| formula | symmetry | method | E_f [eV per atom] |
|---|---|---|---|
| MnTh2N2 | I4/mmm | r²SCAN+rVV10 | -1.12 |
| CsAuO2 | Cmcm | r²SCANh | -0.86 |
| NaAgZn2F6 | Fm-3m | r2SCAN | -2.34 |
| AuInSe2 | Pccm | r²SCAN+rVV10 | -0.43 |
| PbU2O4F4 | C2/m | r²SCAN+rVV10 | -3.33 |
| Rb2PtC2 | P-3m1 | PBE | -0.07 |
| Mn7O8 | I4/mmm | r²SCAN+U | -1.97 |
| Mg3Au | Pmmn | r2SCAN | -0.37 |
| NaFeOF2 | Pna21 | r²SCAN+U | -2.42 |
| NaBaAu3Sb2 | R-3m | r²SCAN+rVV10 | -0.57 |
| FeTa4Te4 | Cccm | r²SCAN+rVV10 | -0.37 |
| GdAu4In | F-43m | PBE | -0.46 |